Computed values

When CuGaOTe (#129) is calculated with SevenNet-l3i5 (machine-learned potential), the elastic constant C11 is 94.35 GPa, the elastic constant C12 is 71.91 GPa, the elastic constant C13 is 30.72 GPa, the elastic constant C33 is 139.5 GPa and the elastic constant C44 is -45.01 GPa. We ran hybrid DFT (HSE06) on Hg$_4$SiGe$_3$ (#160) (remark: doubtful: it includes the strain energy of another functional's geometry) and found that its formation energy is 0.31 eV per atom. When Hg$_5$ZnSe$_5$Te (#143) (biaxial ε$_∥$ = +3%, (0001) plane) is calculated with DFT (PBEsol), the energy relative to the unstrained cell is 12.43 meV/atom and the mean in-plane stress, positive in tension is 2.396 GPa. We ran DFT (PBEsol) on Ni$_2$AgIn$_2$ (#156) and found that its formation energy is -0.08 eV per atom. We ran PBEsol+SOC on ZrTiMoCo (#99) and found that its density of states within about 0.2 eV of the Fermi level is 0.940 states/eV per atom, its largest spin moment on one atom is 0.448 μB and its largest orbital moment on one atom, in size is 0.030 μB. We ran DFT (r2SCAN) on Sr$_3$Al$_2$In$_4$ (#12) and found that its bulk modulus is 39 GPa. When LuScSi (#139) ((001) in-plane biaxial strain of -3%, no out-of-plane cell relaxation) is calculated with DFT (r2SCAN) (remark: doubtful), the energy relative to the unstrained cell is 25.45 meV/atom. When SrSnF$_6$ (#166) is calculated with vdW-DF2, the hole mass (harmonic mean over directions) is 2.880 m_e. When SnSiO$_4$ (#91) is calculated with PBEsol+D3(BJ), the electron effective mass is 0.59 electron masses. We ran MVS on HfVSe$_4$ (#11) (FM state) and found that its calculated band gap is 0.00 eV. We ran evGW0@r2SCAN on Y$_4$GaAlN$_6$ (#12) (lattice fixed to that of Y$_4$GaScN$_6$) and found that its calculated band gap is 1.68 eV. We ran DFT (r2SCAN) on Ta$_3$CoNi$_2$Si$_3$ (#156) and found that its calculated band gap is 0.00 eV.